According to r2SCAN molecular dynamics, the recoil ejection of Ti from the surface of bare TiN(100) + 11.2 O/nm² (single MD trajectory, 23.52 eV outward normal recoil of Ti (1 Ti-N, 4 Ti-O surface bonds, depth 0.42 Å below the top atom), cell area 0.71 nm², 0 K) has a local magnetic moment in the atomic spheres of the Ti at 5.61 fs of 0.00 Bohr magnetons, a local magnetic moment in the atomic spheres of the Ti at 11.52 fs of 0.67 Bohr magnetons, a local magnetic moment in the atomic spheres of the Ti at 16.82 fs of 0.92 Bohr magnetons, a local magnetic moment in the atomic spheres of the Ti at 24.06 fs of 1.53 Bohr magnetons, a local magnetic moment in the atomic spheres of the Ti at 32.76 fs of 1.86 Bohr magnetons and a local magnetic moment in the atomic spheres of the Ti at 41.44 fs of 2.08 Bohr magnetons.